At the scalar-relativistic r2SCAN level, the Sn + Ir system (two neutral atoms in free space) (sign convention: + for a positive Ir end, state: lowest found) shows a dipole moment at R = 0.4 Å of 1.94 D, a dipole moment at R = 0.45 Å of 1.26 D, a dipole moment at R = 0.5 Å of -1.46 D, a dipole moment at R = 0.6 Å of 0.43 D, a dipole moment at R = 0.7 Å of -2.20 D and a dipole moment at R = 0.8 Å of -1.76 D. According to PBE0-D3(BJ), gaseous Si(GeH3)Cl3 has a molecular dipole of 1.58 D, an E(HOMO) of -8.50 eV, a theoretical H-L gap of 7.77 eV, an E_ZPE of 76.7 kJ/mol, a molar entropy under standard conditions of pressure, 298 K of 384 J/(mol K) and a harmonic wavenumber of the most intense infrared absorption of 591 cm⁻¹. According to PBE0-D3(BJ), gaseous NbF5(OH2) has a molecular dipole of 3.90 D, an E(HOMO) of -11.35 eV, a theoretical H-L gap of 8.63 eV, an E_ZPE of 96.6 kJ/mol, a molar entropy under standard conditions of pressure, 298 K of 405 J/(mol K) and a harmonic wavenumber of the most intense infrared absorption of 705 cm⁻¹. According to ωB97M-V without VV10//ωB97X-D3(BJ), gaseous Ni(EtCp)F (name: (ethylcyclopentadienyl)fluoronickel) has a μ_tot of 3.61 D. According to ωB97M-V without VV10//ωB97X-D3(BJ), gaseous SF2Br (name: bromodifluorosulfur) has a μ_tot of 0.82 D. According to ωB97M-V without VV10//ωB97X-D3(BJ), gaseous OiPr (name: isopropoxyl radical) has a μ_tot of 2.15 D. At the PBE0-D3(BJ) level, gaseous [NbMe5]2 shows a molecular dipole of 0.01 D, an E(HOMO) of -7.07 eV, a theoretical H-L gap of 5.30 eV, an E_ZPE of 920.4 kJ/mol, a molar entropy under standard conditions of pressure, 298 K of 745 J/(mol K) and a harmonic wavenumber of the most intense infrared absorption of 3098 cm⁻¹. According to ωB97X-D3(BJ), gaseous Nb(NH2NH)I4 has a μ_tot of 6.35 D. At the PBE0-D3(BJ) level, gaseous Zn(dmap)2 (dmap: 1-dimethylamino-2-propoxo) shows a molecular dipole of 3.75 D, an E(HOMO) of -6.10 eV, a theoretical H-L gap of 5.75 eV, an E_ZPE of 904.5 kJ/mol, a molar entropy under standard conditions of pressure, 298 K of 575 J/(mol K) and a harmonic wavenumber of the most intense infrared absorption of 3002 cm⁻¹. At the ωB97M-V without VV10//ωB97X-D3(BJ) level, gaseous SiCl3(OCH2CF3) (name: trichloro(2,2,2-trifluoroethoxy)silane) shows a μ_tot of 1.67 D. At the ωB97M-V without VV10//ωB97X-D3(BJ) level, gaseous Mg(NEtMe)(OH) (name: (ethylmethylamido)(hydroxo)magnesium) shows a μ_tot of 0.69 D. At the PBE0-D3(BJ) level, gaseous YCl3(AsH3) shows a molecular dipole of 3.92 D, an E(HOMO) of -8.72 eV, a theoretical H-L gap of 7.09 eV, an E_ZPE of 71.3 kJ/mol, a molar entropy under standard conditions of pressure, 298 K of 433 J/(mol K) and a harmonic wavenumber of the most intense infrared absorption of 371 cm⁻¹. At the rev-vdW-DF2 level, gaseous Ga(C5H7O3)3 (C5H7O3 has SMILES COC(=O)C=C(C)[O-]) (from the crystal with space group P-1, 2 formula units per primitive cell, hypothetical packing copied from the Al analogue) shows a total dipole moment μ_tot of 2.70 D and a mean r(Ga–O) of 1.980 Å. At the ωB97M-V without VV10//ωB97X-D3(BJ) level, gaseous Sn(OH)(dmamp) (name: (1-dimethylamino-2-methyl-2-propoxo)(hydroxo)tin) shows a μ_tot of 3.70 D. According to ωB97M-V without VV10//ωB97X-D3(BJ), gaseous BMe2(OCH2CF3) (name: dimethyl(2,2,2-trifluoroethoxy)borane) has a μ_tot of 2.22 D. According to scalar-relativistic r2SCAN, the S + Ti system (two neutral atoms in free space) (sign convention: + for a positive Ti end, state: lowest found) has a dipole moment at R = 1 Å of 1.70 D, a dipole moment at R = 1.1 Å of 1.28 D, a dipole moment at R = 1.2 Å of -0.17 D, a dipole moment at R = 1.3 Å of 0.62 D, a dipole moment at R = 1.4 Å of 1.61 D and a dipole moment at R = 1.5 Å of 2.28 D. According to PBE0-D3(BJ), gaseous MnCp(CO)2(SMe2) has a molecular dipole of 3.50 D, an E(HOMO) of -5.74 eV, a theoretical H-L gap of 5.40 eV, an E_ZPE of 476.1 kJ/mol, a molar entropy under standard conditions of pressure, 298 K of 494 J/(mol K) and a harmonic wavenumber of the most intense infrared absorption of 2000 cm⁻¹. According to PBE0-D3(BJ), gaseous VCl3(NH2) has a molecular dipole of 3.06 D, an E(HOMO) of -7.70 eV, a theoretical H-L gap of 3.80 eV, an E_ZPE of 76.7 kJ/mol, a molar entropy under standard conditions of pressure, 298 K of 386 J/(mol K) and a harmonic wavenumber of the most intense infrared absorption of 537 cm⁻¹. According to ωB97M-V without VV10//ωB97X-D3(BJ), gaseous CoCl(CO)2 (name: dicarbonylchlorocobalt) has a μ_tot of 4.38 D. According to scalar-relativistic r2SCAN, the Li + Tl system (two neutral atoms in free space) (sign convention: + for a positive Tl end, state: lowest found) has a dipole moment at R = 0.9 Å of -3.12 D, a dipole moment at R = 1 Å of -2.74 D, a dipole moment at R = 1.1 Å of -2.46 D, a dipole moment at R = 1.2 Å of -2.28 D, a dipole moment at R = 1.3 Å of -2.18 D and a dipole moment at R = 1.4 Å of -2.14 D. According to scalar-relativistic r2SCAN, the Be + Ta system (two neutral atoms in free space) (sign convention: + for a positive Ta end, state: lowest found) has a dipole moment at R = 0.45 Å of 1.09 D, a dipole moment at R = 0.5 Å of 1.29 D, a dipole moment at R = 0.6 Å of 1.84 D, a dipole moment at R = 0.7 Å of 2.38 D, a dipole moment at R = 0.8 Å of 2.79 D and a dipole moment at R = 0.9 Å of 3.03 D. According to ωB97M-V without VV10//ωB97X-D3(BJ), gaseous SiHFI (name: fluoroiodosilyl radical) has a μ_tot of 1.11 D. According to PBE0-D3(BJ), gaseous Sc(triaz)3 (triaz: 1,3-diisopropyltriazenido) has a molecular dipole of 0.00 D, an E(HOMO) of -6.14 eV, a theoretical H-L gap of 4.90 eV, an E_ZPE of 1608.9 kJ/mol, a molar entropy under standard conditions of pressure, 298 K of 880 J/(mol K) and a harmonic wavenumber of the most intense infrared absorption of 1398 cm⁻¹. At the ωB97X-D3(BJ) level, gaseous RhH(CH3)Cl(CO) shows a μ_tot of 3.59 D. At the scalar-relativistic r2SCAN level, the Se + Xe system (two neutral atoms in free space) (sign convention: + for a positive Xe end, state: lowest found) shows a dipole moment at R = 0.3 Å of -3.15 D, a dipole moment at R = 0.35 Å of 1.06 D, a dipole moment at R = 0.4 Å of -1.64 D, a dipole moment at R = 0.45 Å of -2.33 D, a dipole moment at R = 0.5 Å of -0.24 D and a dipole moment at R = 0.6 Å of -0.01 D. At the rev-vdW-DF2 level, gaseous Ga2(NEt2)2(tBu)Cl3 (from the crystal with space group P21/c, 4 formula units per primitive cell) shows a total dipole moment μ_tot of 3.39 D, a mean r(Ga–Cl) of 2.189 Å, a mean r(Ga–C) of 2.007 Å and a mean r(Ga–N) of 2.031 Å. According to ωB97M-V without VV10//ωB97X-D3(BJ), gaseous LaF2 (name: lanthanum difluoride) has a μ_tot of 3.49 D. According to ωB97M-V without VV10//ωB97X-D3(BJ), gaseous BMe2(iPr) (name: isopropyldimethylborane) has a μ_tot of 0.09 D. According to scalar-relativistic r2SCAN, an isolated pair of neutral Ru and In atoms (lowest electronic state found, positive if the In end is positive) has a dipole moment at R = 0.8 Å of -1.54 D, a dipole moment at R = 0.9 Å of -2.15 D, a dipole moment at R = 1 Å of -2.57 D, a dipole moment at R = 1.1 Å of -1.86 D, a dipole moment at R = 1.2 Å of -1.24 D and a dipole moment at R = 1.3 Å of -0.98 D. At the PBE0-D3(BJ) level, gaseous [InH2(NEtMe)]2 shows a molecular dipole of 0.33 D, an E(HOMO) of -6.80 eV, a theoretical H-L gap of 6.45 eV, an E_ZPE of 648.3 kJ/mol, a molar entropy under standard conditions of pressure, 298 K of 539 J/(mol K) and a harmonic wavenumber of the most intense infrared absorption of 1810 cm⁻¹. According to PBE0-D3(BJ), gaseous MgCpMe has a molecular dipole of 0.72 D, an E(HOMO) of -6.88 eV, a theoretical H-L gap of 6.43 eV, an E_ZPE of 310.2 kJ/mol, a molar entropy under standard conditions of pressure, 298 K of 346 J/(mol K) and a harmonic wavenumber of the most intense infrared absorption of 802 cm⁻¹. According to PBE0-D3(BJ), gaseous [Ga(CF3)3]2 has a molecular dipole of 0.77 D, an E(HOMO) of -9.38 eV, a theoretical H-L gap of 7.13 eV, an E_ZPE of 216.5 kJ/mol, a molar entropy under standard conditions of pressure, 298 K of 809 J/(mol K) and a harmonic wavenumber of the most intense infrared absorption of 1128 cm⁻¹.